DFT results

r²SCAN predicts that an In atom (with a share of the trapped electrons; neighbours O at 2.13 and 2.42 Å; nearest metal Zn at 3.34 Å; 2.55 Å from the defect) at interstitial H (charge -1; as a hydroxyl; nearest metals Zn at 2.4 Å, In at 2.6 Å, In at 2.6 Å, In at 2.9 Å and Zn at 3.2 Å) in a-InGaZnO4 at a low density of 4.75 g/cm³ (remark: not checked against measurements; a learned potential made the glass; it may ionize in a larger cell; metals trap two of the electrons, and in HSE06 such forms are almost never as stable as charge +1; without the cell's charged background, about 0.2 eV higher per unit of positive charge; with the core hole its sign may differ) has an In 1s binding energy shift in the initial-state approximation, relative to the In mean in the pristine film of -0.28 eV and a change in the atom's initial-state In 1s binding energy on introducing the defect of -0.14 eV.